[PET-OMat-S (machine-learned potential)] RuNbN2 (space group P2/m): incompressibility = 258 GPa
[SevenNet-l3i5 (machine-learned potential)] tetragonal CsPbIF2 (space group P4/mmm): incompressibility = 25 GPa